{"formula": "monoclinic Ti₃ZrSi₄", "sg": "Pm", "case": "neutral point defect Ti_Zr, 32 atoms per supercell, pure elements as reference", "xc": "revTPSS", "remark": "doubtful: it includes the strain energy of another functional's geometry", "defect formation energy [eV]": 0.39}
{"formula": "cubic Pd", "sg": "Fm-3m", "case": "neutral point defect Pdᵢ, 27 atoms per supercell, pure elements as reference", "xc": "DFT (PBE)", "remark": "doubtful", "defect formation energy [eV]": 5.77}
{"formula": "orthorhombic RuSrO₃", "sg": "Cmcm", "case": "neutral point defect V_Ru, 30 atoms per supercell, pure elements as reference", "xc": "DFT (PBE)", "defect formation energy [eV]": 2.22}
{"formula": "orthorhombic SiGeO₄", "sg": "Cmmm", "case": "neutral point defect V_Ge, 24 atoms per supercell, pure elements as reference", "xc": "DFT (PBE)", "defect formation energy [eV]": 10.33}
{"formula": "Cr3Si", "sg": "Pm-3n", "case": "neutral Si-on-Cr antisite, 32-atom cell, Si-rich", "xc": "TPSS", "remark": "doubtful: it includes the strain energy of another functional's geometry", "defect formation energy [eV]": 0.33}
{"formula": "C15 TiCo2", "sg": "Fd-3m", "case": "neutral Ti vacancy, 24-atom cell, Co-rich", "xc": "SevenNet-l3i5 (machine-learned potential)", "defect formation energy [eV]": 1.48}
{"formula": "rhombohedral Bi₂CuAgLi₄", "sg": "R3m", "case": "neutral point defect V_Cu, 32 atoms per supercell, pure elements as reference", "xc": "MACE-MPA-0 (machine-learned potential)", "defect formation energy [eV]": -0.25}
{"formula": "monoclinic GeSi₂N₄", "sg": "Cc", "case": "neutral point defect Hᵢ, 28 atoms per supercell, pure elements as reference", "xc": "DFT-LDA", "remark": "doubtful: it includes the strain energy of another functional's geometry", "defect formation energy [eV]": 2.12}
{"formula": "trigonal Ga₃InSe₄", "sg": "P3m1", "case": "neutral point defect V_Se (site 2 of 4), 32 atoms per supercell, pure elements as reference", "xc": "PBE+D3(BJ)", "defect formation energy [eV]": 3.06}
{"formula": "trigonal Se", "sg": "P3221", "case": "neutral O interstitial, 27-atom cell, from the pure elements", "xc": "r2SCAN+D3(BJ)", "defect formation energy [eV]": -0.07}
{"formula": "tetragonal BiAlW", "sg": "I4mm", "case": "neutral point defect Bi_W, 27 atoms per supercell, pure elements as reference", "xc": "DFT (PBE)", "defect formation energy [eV]": 2.45}
{"formula": "GeP", "case": "neutral point defect V_P (site 3 of 3) in a sheet, supercell size: 36 atoms, chemical potential limit: Ge-rich", "xc": "PET-MAD-S 1.6 (machine-learned potential)", "defect formation energy [eV]": 1.94}